Simulation summary

| compound | case | method | result |
|---|---|---|---|
| AlMe2Cl adsorbed on bare Ni(111) | coverage 1.20 per nm², reacted: split into AlCH3Cl (on Ni) and CH3 (on Ni), 1 Al-C bond opened | r2SCAN+rVV10 | shortest interfacial Al-Ni bond, adsorbate Al to substrate Ni 2.35 Å; shortest interfacial Cl-Ni bond, adsorbate Cl to substrate Ni 2.37 Å; shortest interfacial C-Ni bond, adsorbate C to substrate Ni 2.10 Å |
| reaction SiH3SiH* → SiH3* + SiH* on Si/Ti-terminated C54-TiSi2(131) (axes a < b < c) | - | rev-vdW-DF2 | d$_{TS}$(Si–Si) of the breaking bond 3.07 Å; TS imaginary mode frequency with a frozen slab (absolute value) 118 1/cm; q$_{Bader}$(ads) at the TS -0.81 e; ZPE(TS) − ZPE(reactant state) -0.01 eV |